DFT results

r²SCAN gives the asymmetric Σ75 CSL boundary (3 -4 0)/(2 -11 10) (52.2°) with F solute atoms in BCC Mo (lowest arrangement found, 5.37 solute atoms per nm²) (remark: not checked against measurements; the solute changed the boundary's structure; a lower structure may exist) an E_seg relative to the most stable site in bulk Mo, averaged per solute atom (negative if bound) of -3.65 eV.